Computed values

Calculations on Sr on Hf's site next to W on Hf's site in monoclinic HfO2 (space group P21/c) with PBE0 (remark: the host may rearrange around Sr_Hf–W_Hf(+2); the host may rearrange around Sr_Hf(0)) yield an association energy (positive if bound) for Sr_Hf× + W_Hf•• → (Sr_Hf–W_Hf)•• of 0.43 eV.